First-principles data

Q: What does DFT (r2SCAN) give for Fe3Ga2Te3 [#164]?
A: The mass per unit volume is 6.12 g/cm3, the formation energy ΔE_cp relative to the most competing phases is 70 meV per atom, the cohesive energy is 3.50 eV/atom and the DOS(E_F) is 0.46 per eV per atom.

Task: estimate the r2SCAN+rVV10 result for PbMo4Re2Se8 [#2].
Answer: mass per unit volume 8.41 g/cm3, formation energy ΔE_cp relative to the most competing phases 42 meV per atom and cohesive energy 4.89 eV/atom

Q: What does DFT (r2SCAN) give for ZrBeSi [#62]?
A: The mass per unit volume is 4.96 g/cm3, the cohesive energy is 5.40 eV/atom and the DOS(E_F) is 0.21 per eV per atom.
In the lab, ZrBeSi (filled NiAs type, P63/mmc) shows a density of 4.95 g/cm³ (X-ray diffraction).

Q: What does r2SCAN+rVV10 give for LiMg2AlO4 [Cmmm]?
A: The mass per unit volume is 3.52 g/cm3, the formation energy ΔE_cp relative to the most competing phases is 12 meV per atom and the cohesive energy is 5.56 eV/atom.

Task: estimate the DFT (r2SCAN) result for rock salt zinc(II) oxide.
Answer: mass per unit volume 6.95 g/cm3 and formation energy ΔE_cp relative to the most competing phases 101 meV per atom
Experimentally, it has a density of 6.91 g/cm³ (rock salt).

Q: What does DFT (r2SCAN) give for CdAsP [I212121]?
A: The mass per unit volume is 5.08 g/cm3, the formation energy ΔE_cp relative to the most competing phases is 30 meV per atom and the cohesive energy is 2.59 eV/atom.

Q: What does DFT (r2SCAN) give for Tm2O2(O2) [C2/m]?
A: The mass per unit volume is 9.16 g/cm3 and the formation energy ΔE_cp relative to the most competing phases is 11 meV per atom.

Q: What does DFT (PBEsol) give for Hf2HgC [P63/mmc]?
A: The mass per unit volume is 14.04 g/cm3, the formation energy ΔE_cp relative to the most competing phases is 18 meV per atom and the DOS(E_F) is 0.41 per eV per atom.

Q: What does DFT (r2SCAN) give for CaMgSi2As4 [#82]?
A: The mass per unit volume is 3.64 g/cm3, the formation energy ΔE_cp relative to the most competing phases is 95 meV per atom and the cohesive energy is 3.58 eV/atom.

Task: estimate the DFT (r2SCAN) result for Cu4HgSn [#216].
Answer: mass per unit volume 10.75 g/cm3, formation energy ΔE_cp relative to the most competing phases 108 meV per atom, cohesive energy 3.11 eV/atom and DOS(E_F) 0.25 per eV per atom

Q: What does DFT (r2SCAN) give for LiGe [#123]?
A: The mass per unit volume is 4.27 g/cm3, the formation energy ΔE_cp relative to the most competing phases is 47 meV per atom, the cohesive energy is 2.98 eV/atom and the DOS(E_F) is 0.27 per eV per atom.
In the lab, LiGe (I41/a) shows a density of 3.75 g/cm³.

Task: estimate the DFT (r2SCAN) result for BeGaNS [#160].
Answer: mass per unit volume 4.09 g/cm3, formation energy ΔE_cp relative to the most competing phases 75 meV per atom and cohesive energy 4.48 eV/atom

Q: What does DFT (r2SCAN) give for Cu7Be6 [#83]?
A: The mass per unit volume is 6.56 g/cm3, the formation energy ΔE_cp relative to the most competing phases is 9 meV per atom, the cohesive energy is 3.95 eV/atom and the DOS(E_F) is 0.25 per eV per atom.

Task: estimate the DFT (r2SCAN) result for Sc4Pt3AuHg4 [#99].
Answer: mass per unit volume 13.03 g/cm3, formation energy ΔE_cp relative to the most competing phases 28 meV per atom, cohesive energy 4.01 eV/atom and DOS(E_F) 0.29 per eV per atom

Q: What does DFT (r2SCAN) give for Hf3TiNi2 [#227]?
A: The mass per unit volume is 11.43 g/cm3, the formation energy ΔE_cp relative to the most competing phases is 44 meV per atom, the cohesive energy is 5.81 eV/atom and the DOS(E_F) is 0.80 per eV per atom.

Task: estimate the DFT (r2SCAN) result for Hf3TaC4 [R-3m].
Answer: mass per unit volume 13.11 g/cm3, formation energy ΔE_cp relative to the most competing phases 10 meV per atom, cohesive energy 8.20 eV/atom and DOS(E_F) 0.20 per eV per atom

Task: estimate the DFT (r2SCAN) result for CsTlBa2V2O8 [#143].
Answer: mass per unit volume 5.14 g/cm3, formation energy ΔE_cp relative to the most competing phases 75 meV per atom and cohesive energy 5.43 eV/atom

Task: estimate the r2SCAN+rVV10 result for Mn3Al2Si4 [#139].
Answer: mass per unit volume 5.21 g/cm3, formation energy ΔE_cp relative to the most competing phases 16 meV per atom, cohesive energy 4.43 eV/atom and DOS(E_F) 0.07 per eV per atom

Q: What does r2SCAN+U give for LiAg3Ni2O6 [#12]?
A: The mass per unit volume is 6.93 g/cm3.

Q: What does rev-vdW-DF2 give for TlBaPbBiAsF5 [#156]?
A: The mass per unit volume is 6.89 g/cm3, the formation energy ΔE_cp relative to the most competing phases is 38 meV per atom and the DOS(E_F) is 0.03 per eV per atom.

Q: What does DFT (r2SCAN) give for Ba8MnGe [P4/nmm]?
A: The mass per unit volume is 3.61 g/cm3, the cohesive energy is 2.50 eV/atom and the DOS(E_F) is 0.52 per eV per atom.

Task: estimate the r2SCAN+rVV10 result for Li3LuAt6 [#149].
Answer: mass per unit volume 6.96 g/cm3 and formation energy ΔE_cp relative to the most competing phases 36 meV per atom

Q: What does r2SCAN+rVV10 give for LiZr2RhIrCuSn2 [#160]?
A: The mass per unit volume is 9.79 g/cm3, the formation energy ΔE_cp relative to the most competing phases is 47 meV per atom and the cohesive energy is 5.46 eV/atom.

Task: estimate the DFT (r2SCAN) result for Cs3Ge [#217].
Answer: mass per unit volume 2.02 g/cm3, formation energy ΔE_cp relative to the most competing phases 110 meV per atom, cohesive energy 1.53 eV/atom and DOS(E_F) 0.55 per eV per atom